Computed values

Q: What does r2SCAN+SOC give for C$_{14}$H$_9$Cu$_2$N$_5$S$_2$ (P$\bar{1}$, #2)?
A: The VB spin splitting is 0.00 meV, the valence-band spin-splitting constant is 0.00 eV Å, the magnitude of the conduction-band spin splitting is 0.00 meV and the conduction-band spin-splitting coefficient α is 0.00 eV Å.

Q: What does r2SCAN+SOC give for Li4PoO4 (Cmcm)?
A: The VB spin splitting is 0.00 meV, the valence-band spin-splitting constant is 0.00 eV Å, the magnitude of the conduction-band spin splitting is 0.00 meV and the conduction-band spin-splitting coefficient α is 0.00 eV Å.

Q: What does r2SCAN+SOC give for LaAs3S6 (P21/m)?
A: The VB spin splitting is 0.00 meV, the valence-band spin-splitting constant is 0.00 eV Å, the magnitude of the conduction-band spin splitting is 0.00 meV and the conduction-band spin-splitting coefficient α is 0.00 eV Å.

Task: estimate the r2SCAN+SOC result for F$_2$Hg$_3$S$_2$ (I2$_1$3, #199).
Answer: VB spin splitting 59 meV and magnitude of the conduction-band spin splitting 0.00 meV

Task: estimate the r2SCAN+SOC result for GaIrS$_2$Sn (Cm, #8).
Answer: VB spin splitting 22 meV, valence-band spin-splitting constant 0.36 eV Å, magnitude of the conduction-band spin splitting 67 meV and conduction-band spin-splitting coefficient α 0.53 eV Å

Task: estimate the r2SCAN+SOC result for HfNi$_4$Sb$_4$Ti$_2$ (I$\bar{4}$2m, #121).
Answer: VB spin splitting 3 meV, valence-band spin-splitting constant 0.07 eV Å and magnitude of the conduction-band spin splitting 0.00 meV

Task: estimate the r2SCAN+SOC result for BrCl$_3$PtTl$_2$ (Amm2, #38).
Answer: VB spin splitting 0.00 meV and magnitude of the conduction-band spin splitting 0.00 meV

Q: What does r2SCAN+SOC give for Cl$_4$Na$_6$O (R$\bar{3}$c, #167)?
A: The VB spin splitting is 0.00 meV, the valence-band spin-splitting constant is 0.00 eV Å, the magnitude of the conduction-band spin splitting is 0.00 meV and the conduction-band spin-splitting coefficient α is 0.00 eV Å.

Task: estimate the r2SCAN+SOC result for C$_{26}$H$_{30}$N$_4$O$_9$ (C2, #5).
Answer: VB spin splitting 1 meV and magnitude of the conduction-band spin splitting 0.00 meV

Task: estimate the r2SCAN+SOC result for BaCl$_9$Cs$_3$Pb$_2$ (P$\bar{3}$m1, #164).
Answer: VB spin splitting 0.00 meV, valence-band spin-splitting constant 0.00 eV Å, magnitude of the conduction-band spin splitting 0.00 meV and conduction-band spin-splitting coefficient α 0.00 eV Å

Q: What does r2SCAN+SOC give for Ba$_3$(AsO$_4$)$_2$ (tribarium diarsenate) (R$\bar{3}$m, #166)?
A: The VB spin splitting is 0.00 meV, the valence-band spin-splitting constant is 0.00 eV Å, the magnitude of the conduction-band spin splitting is 0.00 meV and the conduction-band spin-splitting coefficient α is 0.00 eV Å.

Task: estimate the r2SCAN+SOC result for Ga$_2$Na$_8$O$_7$ (P2$_1$/c, #14).
Answer: VB spin splitting 0.00 meV, valence-band spin-splitting constant 0.00 eV Å, magnitude of the conduction-band spin splitting 0.00 meV and conduction-band spin-splitting coefficient α 0.00 eV Å

Task: estimate the r2SCAN+SOC result for C14H14Br2O2Se (P-1).
Answer: VB spin splitting 0.00 meV, valence-band spin-splitting constant 0.00 eV Å, magnitude of the conduction-band spin splitting 0.00 meV and conduction-band spin-splitting coefficient α 0.00 eV Å

Task: estimate the r2SCAN+SOC result for C$_2$CdO$_6$Pb (R$\bar{3}$, #148).
Answer: VB spin splitting 0.00 meV, valence-band spin-splitting constant 0.00 eV Å, magnitude of the conduction-band spin splitting 0.00 meV and conduction-band spin-splitting coefficient α 0.00 eV Å

Q: What does r2SCAN+SOC give for ClS$_2$TlZr (P2$_1$/m, #11)?
A: The VB spin splitting is 0.00 meV, the valence-band spin-splitting constant is 0.00 eV Å, the magnitude of the conduction-band spin splitting is 0.00 meV and the conduction-band spin-splitting coefficient α is 0.00 eV Å.

Q: What does r2SCAN+SOC give for GaNaO$_4$Pd (Imma, #74)?
A: The VB spin splitting is 0.00 meV, the valence-band spin-splitting constant is 0.00 eV Å, the magnitude of the conduction-band spin splitting is 0.00 meV and the conduction-band spin-splitting coefficient α is 0.00 eV Å.